DFT results

O-vacancy defect near the interface between GeO$_2$ and Ge(001), 5.1 Å into the amorphous GeO2 from interface 2, total charge 0, reaction: Ge-Ge + H2O → Ge-OH + H-Ge
functional: r2SCAN+rVV10
remark: one path at one site in one model; may include a change elsewhere in the stack; the top is that of the reactants' approach, before the bond breaks; not checked against measurements
activation barrier in the forward direction: 0.60 eV
E$_{TS}$ − E$_{FS}$: 1.18 eV

short-circuited TaN(111)/wz-Al$_{0.86}$B$_{0.14}$N(0001)/TaN(111) heterostructure with each electrode terminated by its Ta plane, single-domain film of 8 cation layers, zigzag-chain ordering of the minority cation, NaCl-type TaN coherently strained to the film
functional: PBEsol on r2SCAN+rVV10 geometries
remark: not checked against measurements; an interface reacted
out-of-plane electric field E$_z$ inside the film (negative if antiparallel to P): 0.5 MV/cm

ditantalum nitride (P$\bar{3}$1m), vacancy-mediated vanadium diffusion, at a Ta lattice site with a paired Ta vacancy, rich limits bounded by the pure elements or by spontaneously forming vacancies, no competing compounds included
functional: optB86b-vdW on r2SCAN geometries
remark: the same calculation in r2SCAN missed its lab check; diffusion in real samples may be far faster
activation energy of diffusion with equilibrium vacancies, Ta-rich: 5.94 eV
activation energy of diffusion with equilibrium vacancies, N-rich: 4.40 eV

hydroxylated monoclinic ZrO2(-111), with 4.5 bridging OH per nm², C atom (bonded to H and 2 C; one of 3 alike) of intact adsorbed ZrCp(NMe2)3, coverage 0.75 per nm²
functional: PBEsol ΔSCF on r2SCAN+rVV10 geometries
remark: its lab check passed, but had no case like this; partly dissociated, with a bond stretched by over 18%; a bond of the surface opens
binding energy E$_b$ of the carbon 1s level with respect to the vacuum level of the surface without adsorbates (calibrated to one measured line): 288.35 eV